Nb2CrFe3 intermetallic (#194) by DFT-r2SCAN => mean atomic volume 13.7 Å^3/atom
C14H11NO (#4) by r²SCAN+rVV10 => elastic modulus c44 2.6 GPa, elastic modulus c55 3.4 GPa, elastic modulus c66 2.6 GPa, elastic modulus c15 0.5 GPa, elastic modulus c25 2.9 GPa, elastic modulus c35 -0.3 GPa
Se2O5 (#14) by r²SCAN+rVV10 => mean Se Bader volume 11.1 Å3, mean O Bader volume 16.4 Å3
C6H14Cl2Na2O9S2 (#15) by r²SCAN+rVV10 => sodium electric field gradient (Vzz) -0.52 ×10²¹ V/m², ηQ(Na) 0.05, magnitude of e²qQ/h at the Na site 1.30 MHz, highest ν_NQR(Na) 0.651 MHz, sulfur electric field gradient (Vzz) -1.81 ×10²¹ V/m², ηQ(S) 0.43
Mg6AuAl2 intermetallic (#189) by DFT-r2SCAN => 400–700 nm absorption cross section per volume of a sphere in water in the small-particle limit 7.4 μm²/μm³, 700–1350 nm absorption cross section per volume of a sphere in water in the small-particle limit 2.0 μm²/μm³
RbLiCo2Br8 (P-1) by DFT-HSE06 => magnitude of the largest Co magnetic moment within atomic spheres 2.86 Bohr magnetons, magnitude of the largest Br magnetic moment within atomic spheres 0.17 Bohr magnetons
Ti4Cr2Ge3C3 (#15) by DFT-r2SCAN => mean Ti Bader volume 9.1 Å3, mean Cr Bader volume 9.8 Å3, mean Ge Bader volume 20.0 Å3, mean C Bader volume 12.0 Å3
gamma-Li3VO4 by DFT-r2SCAN => calculated dE_g^dir/d ln V -0.70 eV, bulk modulus (K) 65.6 GPa